* SiH3 on Si-terminated CoSi2(111) with 16.1 preadsorbed Si atoms per nm², supercell area of 1.12 nm²: rev-vdW-DF2 net QTAIM charge on the adsorbate 0.15 e, change in surface work function after adsorption -0.21 eV, highest harmonic wavenumber of the adsorbate 2161 cm^-1
* SiH2OC(CH3)(CHC(CH3)(O)) adsorbed on Ru/Si-terminated CsCl-type RuSi(110): rev-vdW-DF2 net QTAIM charge on the adsorbate -0.75 e, ΔΦ upon adsorption (1 adsorbate per 0.97 nm²) -0.74 eV, highest harmonic wavenumber of the adsorbate 3050 cm^-1
* N adatom on clean AlN(10-10), θ = 1.08 nm⁻²: r2SCAN+rVV10 net atoms-in-molecules (Bader) charge on the adsorbate -0.77 e, ΔE_vac on adsorption 0.55 eV, absolute net spin population of the adsorbate from Hirshfeld analysis 0.74 μB
* SiH3(NMe2) adsorbed on 4H-SiC(0001), with one H on each top Si atom, molecular adsorption, coverage 1.02 nm⁻²: r2SCAN+rVV10 net atoms-in-molecules (Bader) charge on the adsorbate -0.01 e, ΔE_vac on adsorption -0.11 eV